Calculated properties

NbNiP2 in Pnma, r2SCAN structure, axes b < a < c by GGA-PBEsol -> Sharvin conductance per unit area through the (001) plane 0.259 ×10¹⁵ S/m², Sharvin conductance per unit area through the (100) plane 0.311 ×10¹⁵ S/m², Sharvin conductance per unit area through the (010) plane 0.297 ×10¹⁵ S/m², Sharvin conductance per unit area through the (110) plane 0.312 ×10¹⁵ S/m², Sharvin conductance per unit area through the (101) plane 0.312 ×10¹⁵ S/m², Sharvin conductance per unit area through the (011) plane 0.294 ×10¹⁵ S/m²
BeO in P6<sub>3</sub>mc, IDB* configuration of the (11-20) inversion domain boundary by PBEsol on r²SCAN geometries (remark: not checked against measurements) -> fault energy per unit area 255 mJ/m²
the gas-phase reaction C2H4 → CH2CH + H by r²SCAN+rVV10//PBE0-D3(BJ) -> molar enthalpy of reaction at 298 K 439.2 kJ/mol
Ru(0001)-p(2×2)-O (θ = 1/4, hcp sites), C atom (bonded to 2 H and 2 C; one of 2 alike) of intact adsorbed tricarbonyl(1,3-cyclohexadiene)ruthenium, coverage 0.99 per nm² by PBEsol ΔSCF on r²SCAN+rVV10 geometries (remark: its lab check passed, but had no case like this) -> C 1s core-level binding energy relative to E<sub>F</sub> (calibrated against one experimental peak) 284.75 eV
an isolated pair of neutral Se and Mo atoms, lowest electronic state found, relative to the separate atoms by scalar-relativistic r²SCAN (remark: not checked against measurements) -> interaction energy at a separation of 2.2 Å -3.174 eV
bare Cu(111), reaction Hf(OtBu)4 → C16H35HfO4* + H* (by C-H scission; Hf(OtBu)4 = tetrakis(tert-butoxo)hafnium) at a full inhibitor layer of ethanol (bound by EtOH → C2H5O* + ½ H2; 4.7 per nm²), less one molecule per cell,, 1.48 nm² cell, gas at 10 Pa by transition-state theory on rev-vdW-DF2//r²SCAN+rVV10 (remark: not checked against measurements; assumes that the H is carried off; the inhibitors move aside, over an unknown barrier; with estimated vibrations) -> log10(r<sub>net</sub> / s⁻¹) per site at 150 °C, competing reactions neglected -15.3, log10(r<sub>net</sub> / s⁻¹) per site at 250 °C, competing reactions neglected -13.4, log10(r<sub>net</sub> / s⁻¹) per site at 350 °C, competing reactions neglected -12.1
dehydrated a-SiO<sub>2</sub> (strained, exposed Si sites, 1.4 free OH nm⁻²), surface Si atom (bonded to 4 O, and to C of the adsorbate; 1.4 Å below the adsorbate-free surface's top heavy atom) beside intact adsorbed (2,4-dimethylpentadienyl)(ethylcyclopentadienyl)ruthenium, coverage 0.69 per nm² by r²SCAN on r²SCAN+rVV10 geometries (remark: one small patch, and a learned potential made the glass; the surface is metastable, as it has a lower form) -> Bader atomic charge q(Si) in the electronic ground state 3.16 e, Q<sub>Bader</sub> of Si (final state, incl. core-hole charge) 2.97 e
Si_Al in an amorphous-Al<sub>2</sub>O<sub>3</sub> stack between TaN(001) electrodes carrying 4.8×10¹⁴ additional O per cm², 2.9 Å from the electrode's outer plane at interface 1, at a site bonded to 4 O, 8.0×10¹³ per cm² by LAK (remark: one site in one model) -> Bader electron transfer from the defect to the electrode 0.42, QTAIM atomic charge of Si 3.33 e
bare W(110), methoxo(methyl)bis(methylcyclopentadienyl)hafnium adsorbed on a full inhibitor layer of butanethiol (bound by BuSH → C4H9* + S* + ½ H2; 2.7 per nm²), less one molecule per cell,, 1.48 nm² cell by r²SCAN+rVV10 (remark: not checked against measurements) -> non-dissociative adsorption energy (negative if bound) -1.11 eV
a-MoO<sub>3</sub> surface (4.1 OH nm⁻²) representing the native oxide of molybdenum, reaction Hf(NMe2)4 → Hf(NMe2)3* + NMe2* (Hf(NMe2)4 = tetrakis(dimethylamido)hafnium), 1.46 nm² cell, gas at 10 Pa by transition-state theory on r²SCAN+rVV10 (remark: this method missed its lab check on sticking probabilities; a structure isn't fully relaxed; an electron probably moves on adsorption; crowded by its periodic images; from a constrained structure, not a true saddle; its electronic state is in doubt; one patch of a glass that a learned potential made; with estimated vibrations) -> log10(r<sub>net</sub> / s⁻¹) per site at 150 °C, competing reactions neglected 1.4, log10(r<sub>net</sub> / s⁻¹) per site at 250 °C, competing reactions neglected 3.5, log10(r<sub>net</sub> / s⁻¹) per site at 350 °C, competing reactions neglected 4.0, log10(r<sub>net</sub> / s⁻¹) per site at 450 °C, competing reactions neglected 3.8
free-standing HfO<sub>2</sub> slab (parent phase: tetragonal P42/nmc, orientation: (001), cation layers: 4), indexed on a 3.6 × 3.6 × 5.2 Å cell, with 2 H2O taken up on each face per 25 Å² cell by PBEsol on r²SCAN+rVV10 geometries (remark: not checked against measurements; the film left that phase as it relaxed, and what it became depends on the search) -> surface excess energy per unit area relative to the parent crystal and gaseous H<sub>2</sub>O at 0 K, averaged over both sides -0.358 J m-2, energy with respect to the bulk monoclinic (P21/c) phase and isolated H<sub>2</sub>O at 0 K -7.0 meV per cation
wurtzite AlN with Zn on 8.33% of the cation sites and Si on 8.33% of the cation sites, (0001) film at +1% biaxial strain, one quasi-random Al40Zn4Si4N48 cell by LDA (remark: the same calculation in HSE06 missed its lab check) -> theoretical energy gap (counting any defect levels) 3.3 eV
corundum (Al<sub>2</sub>O<sub>3</sub>), Be<sub>i</sub> center, in the lowest form on its migration path by r²SCAN (remark: not checked against measurements) -> relaxation volume in charge state +2 with the Fermi level at the valence band maximum 5.1 Å3, trace of the relaxation volume tensor for q = +2, E<sub>F</sub> at the CBM 21.0 Å3
amorphous Ga2O3, O atom (bonded to 3 Ga; 3.73 Å from the defect) at interstitial H (charge +1; as a hydroxyl; nearest metals Ga at 2.4 Å, Ga at 2.4 Å, Ga at 2.7 Å, Ga at 2.7 Å and Ga at 2.7 Å) by LAK on r²SCAN geometries (remark: such values missed their lab check; a learned potential made the glass) -> ¹⁷O NMR quadrupolar coupling parameter C_Q 4.82 MHz
β-Si<sub>3</sub>N<sub>4</sub>(0001) covered with NH<sub>2</sub> (6.0 nm⁻²) and NH (6.0 nm⁻²), band of the Mo-F stretch of F bonded to Mo (2 modes per cell) at the reacting site after the step N-MoF5* + N2H4 → N-MoF4(NHNH2)* + HF (earlier: MoF6 binds at N-H and loses F as HF; one surface proton had also moved), 1.5 nm² cell by GGA-PBEsol (remark: such values missed their lab check in r2SCAN+rVV10; the product may have lower forms; less sure, as it couples to atoms that were held) -> intensity-weighted harmonic frequency ΣI_iω_i/ΣI_i 540 cm⁻¹
RuAl (CsCl structure) Σ3 (112)[1-10] STGB containing Co substituted for Al, 1.15 solute atoms per nm² by RPBE (remark: not checked against measurements) -> segregation energy from the same sort of site in bulk RuAl (negative if bound) at the most stable site -0.45 eV